A Ho-on-Al substitution (HoAl) in Al<sub>4</sub>C<sub>2</sub>SeS [I-4, tetragonal] (at the allowed chemical potentials that minimize its formation energy) was studied in r2SCAN with HSE06 band edges, where its formation energy for E<sub>F</sub> in the middle of the band gap equals 3.01 eV.
The (11-20) facet of Ba<sub>3</sub>GdInS<sub>6</sub> [R-3c, rhombohedral] (top layer 2 Ba, then 2 S) was studied in r2SCAN+rVV10, where its unoccupied surface-state position below the conduction band edge equals 0.13 eV and its directionally averaged tensile surface stress equals 0.3 N/m.
Within r2SCAN with HSE06 band edges, an Er-on-Mg substitution (ErMg) in magnesium selenate [Cmcm, orthorhombic] (in equilibrium with the host's decomposition products) is found to have a formation energy at the VBM for charge state +1 of -1.54 eV and a formation energy at the VBM for charge state -1 of 6.23 eV.
Within DFT-r2SCAN, the (110) surface of LaScF6 [Fm-3m] (ending in 2 F over LaScF2) is found to have a specific surface energy of 1.0 J m-2.
Within r2SCAN+rVV10 with HSE06 band edges, a Li-on-Cd substitution (LiCd) in CdBeTe<sub>2</sub> [I-42d, tetragonal] (at the allowed chemical potentials that minimize its formation energy) is found to have a formation energy for E<sub>F</sub> in the middle of the band gap of -0.39 eV.
Within DFT-HSE06, interstitial Pt in PtS2 [R-3m] is found to have a (0/+) level relative to the valence band maximum of 0.33 eV, a (0/+) level's depth below the conduction band minimum of 1.43 eV, a (-/0) level relative to the valence band maximum of 0.99 eV, a (-/0) level's depth below the conduction band minimum of 0.77 eV, a (2-/-) level relative to the valence band maximum of 1.56 eV and a (2-/-) level's depth below the conduction band minimum of 0.20 eV.
The (010) facet of CaFeOSe [Cmc2<sub>1</sub>, orthorhombic] (top layer Ca, then Se, from the bulk band edges) was studied in DFT-r2SCAN, where its ionization energy equals 3.4 eV.
Ca2NiWO6 [P21/c] was studied in r2SCAN+U, where its computed band-gap energy equals 3.4 eV.